rigid-ion Morse (force field) run on SrAl2ZrO6 (#44), +1.6% equibiaxial strain in (001) finished: average volume per atom = 10.8 A^3/atom
PET-MAD-S 1.6+D3(BJ) (machine-learned potential) run on 33R-silicon carbide, [1-100] axis strained uniaxially by +1% finished: E_strained − E_unstrained = 1.394 meV atom⁻¹, uniaxial stress (tension positive) = 4.308 GPa